Computed values

According to DFT (r2SCAN), an O vacancy holding one H (charge 0; as H on metal; the missing O was bonded to 3 In; nearest metals In at 1.9 Å, In at 2.1 Å, Ga at 3.2 Å, In at 3.3 Å and In at 3.5 Å) in amorphous InGaO_x (In/Ga = 1/1) (remark: not checked against measurements; a learned potential made the glass; it may ionize in a larger cell; this form is never the stable one in HSE06) has a square root of the second central moment of the full EPR spectrum due to In, Ga and H hyperfine interactions of 784.6 mT, a standard deviation of the full EPR spectrum due to In, Ga and H hyperfine splittings excluding the largest-contributing nucleus of 23.0 mT and an effective fraction of the ~180-atom cell over which the spin is delocalised (participation ratio) of 0.025. According to r2SCAN+rVV10, initially clean AlN(10-10) with 3.2 adsorbed HF molecules per nm² (0.93 nm² cell) has a shift of the vacuum level from the unmodified surface, relative to the potential deep in the slab of 1.24 eV. According to HSE06 on r2SCAN geometries, an O atom (bonded to 2 Ga and 1 Zn; 3.60 Å from the defect) at an O vacancy (charge 0; the missing O was bonded to 1 In and 1 Ga; nearest metals Ga at 1.6 Å, In at 1.7 Å, Ga at 2.8 Å, Zn at 3.0 Å and Ga at 3.7 Å) in a-InGaZnO (In:Ga:Zn = 1:4:1) (remark: such values missed their lab check; a learned potential made the glass) has a ¹⁷O C_Q of -3.90 MHz. At the r2SCAN with HSE06 band edges level, substitutional Si on the N site in gallium mononitride (remark: this method missed its lab check on levels) shows a ZPL energy for hole capture by the -1 charge state of 1.83 eV, a reorganisation energy λ for hole capture by a centre of charge -1 of 0.47 eV, a mean energy of the phonons coupled to hole capture by a centre of charge -1 of 60 meV, a lower-bound estimate of the Huang–Rhys parameter S for hole trapping in charge state -1 of 7.7, a classical NMP hole-capture barrier (initial charge state -1) of 0.99 eV and an emission FWHM at 300 K for hole capture in charge state -1 of 0.43 eV.